Simulation summary

* RhAgF4 [P2_1/c, no. 14], neutral Rh vacancy defect (VRh), 24-atom cell, from the pure elements: PBEsol (remark: doubtful) formation energy 1.95 eV
* In4AuPd [P4/mmm, no. 123], neutral Pd-on-Au antisite (PdAu), 24-atom cell, from the pure elements: PET-MAD-S 1.6 (machine-learned potential) formation energy -0.53 eV
* Mo3Se3I [R-3, no. 148], neutral I-on-Mo antisite (IMo), 28-atom cell, from the pure elements: PET-MAD-S 1.6 (machine-learned potential) formation energy 4.45 eV
* Sr2PtNiO6 [R-3], neutral Sr vacancy, 40-atom cell, from the pure elements: LAK (remark: doubtful: it includes the strain energy of another functional's geometry) formation energy 8.60 eV
* Zn3AgRh2 [P4/mmm, no. 123], neutral Rh vacancy defect (VRh), 24-atom cell, from the pure elements: r2SCAN formation energy 1.15 eV
* VNbCSn [P-3m1], neutral C vacancy (next to 6 Nb), 32-atom cell, from the pure elements: HSE06 (remark: doubtful: it includes the strain energy of another functional's geometry) formation energy 2.16 eV
* MoW2Ta3 [Cmmm, no. 65], neutral Ta-on-W antisite (TaW) (site 2 of 3), 36-atom cell, from the pure elements: PET-OMat-S (machine-learned potential) formation energy 0.28 eV
* ordered Ba0.5Ca0.5Mg0.5Zn0.5 [F-43m, no. 216], neutral Ca-on-Mg antisite (CaMg), 32-atom cell, from the pure elements: optB88-vdW (remark: doubtful: it includes the strain energy of another functional's geometry) formation energy 0.71 eV
* Cr2MgTe4 [Fd-3m, no. 227], neutral Mg-on-Cr antisite (MgCr), 28-atom cell, from the pure elements: PBEsol formation energy -0.93 eV
* ordered Ge0.3125Si0.6875 [P3m1, no. 156], neutral Si vacancy defect (VSi) (site 7 of 11), 64-atom cell, Si-rich: HSE06 (remark: doubtful: it includes the strain energy of another functional's geometry) formation energy 2.98 eV
* ZrTa2Ir2Ga2 [R-3m], neutral Ir-on-Ta antisite, 28-atom cell, from the pure elements: MS0 (remark: doubtful: it includes the strain energy of another functional's geometry) formation energy 0.34 eV
* ordered ZnSe0.375Te0.625 [Cm, no. 8], neutral Se-on-Te antisite (SeTe) (site 3 of 5), 32-atom cell, from the pure elements: PBEsol formation energy -0.50 eV
* AlAuNb [P-6m2, no. 187], neutral Nb vacancy defect (VNb), 36-atom cell, from the pure elements: r2SCAN+D3(BJ)+SOC (remark: doubtful: it includes the strain energy of another functional's geometry) formation energy 1.38 eV
* TaNb2WSe8 [Pmm2], neutral Se vacancy (next to 1 Nb and 2 Ta), 24-atom cell, from the pure elements: r2SCAN+D3(BJ) formation energy 2.49 eV
* In5Ga3Te8 [I4/mmm], neutral Te vacancy (next to 1 Ga and 5 In), 32-atom cell, from the pure elements: MS-B86bl (remark: doubtful: it includes the strain energy of another functional's geometry) formation energy 1.49 eV
* Al4Mg8Ca [C2/m, no. 12], neutral Mg vacancy defect (VMg) (14-fold site), 26-atom cell, from the pure elements: HSE06 (remark: doubtful: it includes the strain energy of another functional's geometry) formation energy 0.97 eV